Calculated properties

| compound | space group | case | functional | remark | result |
|---|---|---|---|---|---|
| SrAuZn3 | I4mm | - | r2SCAN | - | average DOS within approximately ±0.4 eV of the Fermi level 0.469 states/eV per atom |
| SnLiRbBr6 | P312, #149 | - | SevenNet-l3i5+D3(BJ) (machine-learned potential) | - | G_H 3.65 GPa; VRH Young's modulus 10.02 GPa; elastic constant C11 26.86 GPa; elastic constant C12 14.32 GPa; elastic constant C13 10.29 GPa; elastic constant C33 11.37 GPa |
| Ca2RhIn3 | R-3m | neutral In-on-Rh antisite, 24-atom cell, from the pure elements | r2SCAN+SOC | doubtful: the cell, or its vacuum, may be too small for this result | defect formation enthalpy ΔH_f 0.50 eV |
| Mn5Ti3 | Im-3m, #229 | - | PBEsol | - | formation energy from the elements -0.23 eV/atom |
| TiNb3Co8 | P3m1 | Sn substituting for Nb (next to 12 Co and 4 Nb), 1 in 9 | PBEsol | - | average DOS within approximately ±0.4 eV of the Fermi level 1.398 states/eV per atom; spin polarization near E_F -7.69 %; net spin magnetization integrated over the cell 8.808 μB; maximum spin magnetic moment on a single atom 0.559 μB |
| SrSn5Te6 | C2/m | (010) surface, 20.2 Å film | SevenNet-0 (machine-learned potential) | - | γ_surf 0.22 J/m^2 |
| GdAgSi | P-62m | Y substituting for Gd, 1 in 9 | r2SCAN | - | ΔE_sub -0.22 eV |
| In3Ti(100) surface | I4/mmm, #139 | 8.3 Å film | r2SCAN+SOC | - | electron work function 4.32 eV |